Formula & Symmetry & Method & Remark & E$_{form}$ [eV per atom] \\
\hline
tetragonal GeTi$_{4}$C$_{4}$Sn & I$\bar{4}$ & GGA-PBEsol & - & 0.17 \\
tetragonal FeCo$_{2}$Pt & P4/mmm & RPA@PBEsol & doubtful: it includes the strain energy of another functional's geometry & -0.14 \\